First-principles data

| compound | symmetry | system | theory | remark | result | experiment |
|---|---|---|---|---|---|---|
| tetragonal Cd₃ZnBa | No. 107 | - | PET-OMat-S (machine-learned potential) | - | mean atomic volume 28 Å³ per atom | - |
| tetragonal AgPd₂V | No. 123 | - | DFT (PBEsol) | - | ΔE_f -0.2 eV atom⁻¹ | - |
| tetragonal Rh₂Ti₂AsP | No. 115 | - | DFT (r2SCAN) | - | harmonic mean of the directional hole effective masses 0.550 m₀ | - |
| BeZn2CdS4 | P-42m | - | SevenNet-0 (machine-learned potential) | - | bulk modulus B_0 71 GPa | - |
| GeSiC3 | R-3m | - | SCAN | doubtful: it includes the strain energy of another functional's geometry | ΔE_f 0.4 eV atom⁻¹ | - |
| tetragonal Al₂Cu₂PdPtTi₂ | No. 115 | - | DFT (PBEsol) | - | ΔE_f -0.6 eV atom⁻¹ | - |
| monoclinic TaBiBa₂O₆ | - | uniaxial strain ε = -1% along [001] | BEEF-vdW | - | mean atomic volume 16 Å³ per atom | - |
| PbFe2I6 | C2/m | - | BEEF-vdW | - | largest single-site spin moment (m_max) 3.401 μ_B | - |
| tetragonal In₆P₃As₂Sb | No. 115 | - | DFT (r2SCAN) | doubtful: the gap is so narrow that the bands may be inverted | m_e* 0.03 m₀ | - |
| orthorhombic Ag₄AuRh | No. 47 | - | DFT (PBEsol) | without LO-TO splitting | ω_max(Γ) 192 cm^-1 | - |
| tetragonal SnSrK₂Te₄ | No. 121 | uniaxial strain ε = -1.5% along [100] | HISS+SOC | - | theoretical smallest direct gap 1.862 eV | - |
| tetragonal Zn₂SnMgTe₄ | No. 82 | using the CdSnZn₂Te₄ cell parameters | PET-OMAD-S (machine-learned potential) | without LO-TO splitting | ω_max(Γ) 230 cm^-1 | - |
| orthorhombic SeO₂ | No. 46 | - | DFT (r2SCAN) | doubtful: it relaxed to a cell whose proportions differ from the given one's by over 8% | theoretical smallest direct gap 3.459 eV | - |
| tetragonal Ir₃Ru | No. 123 | using the FeIr₃ cell parameters | DFT (PBEsol) | - | average nearest-neighbor distance 2.663 Å; mean distance d_avg of the 12 nearest atoms from the Ru site 2.664 Å | - |
| rhombohedral PtMnH₆ | No. 148 | - | DFT (PBEsol) | doubtful: the gap is so narrow that the bands may be inverted | harmonic mean of the directional hole effective masses 0.265 m₀ | - |
| hexagonal NbSe₂ | No. 194 | - | DFT (r2SCAN) | - | theoretical band gap 0.0 eV | band gap = 0 eV (2H, a metal, no gap) |